| crystal | space group | system | theory | remark | result |
|---|---|---|---|---|---|
| Ga2Ir2Ta2Zr | R-3m | neutral Ir vacancy, 28 atoms per supercell | r2SCAN+SOC | - | electronic density of states near the Fermi level (within about 0.4 eV) 0.484 states/eV per atom |
| Zr2InN | P63/mmc | W substituting for Zr, 6.25% W | TASK | - | electronic density of states near the Fermi level (within about 0.4 eV) 0.377 states/eV per atom |
| CuMn2Sn2 | P2/c | Sb substituting for Sn (6-fold site), substitution level 1/12 | DFT (r2SCAN) | - | electronic density of states near the Fermi level (within about 0.4 eV) 0.521 states/eV per atom; degree of spin polarisation around E_F -27.28 %; total magnetization of the cell 38.78 μ_B; maximum spin magnetic moment on a single atom 3.605 μ_B |
| YPt2Ge | Pnma | Si substituting for Ge, 1 in 8 | vdW-DF-cx | - | electronic density of states near the Fermi level (within about 0.4 eV) 0.362 states/eV per atom |
| K3Mn2O8 | R-3m | neutral K vacancy (6-fold site), 26 atoms per supercell | BEEF-vdW | - | electronic density of states near the Fermi level (within about 0.4 eV) 0.417 states/eV per atom; degree of spin polarisation around E_F 37.48 %; total magnetization of the cell 1 μ_B; maximum spin magnetic moment on a single atom 0.375 μ_B |
| ordered Sc4Te1.5S2.5Se | P1 | - | DFT (r2SCAN) | - | electronic density of states near the Fermi level (within about 0.4 eV) 0.466 states/eV per atom; energy of mixing ΔE_mix (reference states: Sc4Te4Se and Sc4S4Se, both in space group C2/m) 36.80 meV atom⁻¹ |
| BaIn5Pt | P4/mmm | neutral Pt-on-In antisite defect (3-fold site), 28 atoms per supercell | DFT-PBEsol | - | electronic density of states near the Fermi level (within about 0.4 eV) 0.417 states/eV per atom |
| ordered Hf0.2Zr0.8Se1.4Te0.6 | P3m1 | - | DFT (r2SCAN) | - | electronic density of states near the Fermi level (within about 0.4 eV) 0.194 states/eV per atom |
| AsNi2Y5 | Fmmm | neutral Y vacancy (3-fold site), 32 atoms per supercell | hybrid DFT (HSE06) | - | electronic density of states near the Fermi level (within about 0.4 eV) 0.617 states/eV per atom |
| ZrTiZn4 | F-43m | - | DFT (r2SCAN) | - | electronic density of states near the Fermi level (within about 0.4 eV) 0.403 states/eV per atom; degree of spin polarisation around E_F 2.68 %; maximum spin magnetic moment on a single atom 1.490 μ_B |
| Pt7Cu | Fm-3m | Rh substituting for Cu, 1 in 4 | r2SCAN+SOC | doubtful | electronic density of states near the Fermi level (within about 0.4 eV) 1.207 states/eV per atom |
| AlSb2Ti5 | C2/c | neutral Al vacancy, 32 atoms per supercell | r2SCAN+SOC | - | electronic density of states near the Fermi level (within about 0.4 eV) 0.958 states/eV per atom |